Within r2SCAN+rVV10, the reaction O-H* + HfCl4 → O-HfCl3* + HCl at a full inhibitor layer of acetylacetone (enol) (bound by Hacac + OH* → C5H7O2* + H2O; 2.8 per nm²), less one molecule per cell, on wurtzite CoO(0001) with 5.7 bridging OH per nm² (a model of native cobalt oxide) (1.40 nm² supercell) (remark: not checked against measurements; from a constrained structure, not a true saddle; the products lie above the transition state) is found to have a shift of the transition-state energy by the inhibitor (inhibited less uninhibited surface, each at its best site) of 0.18 eV.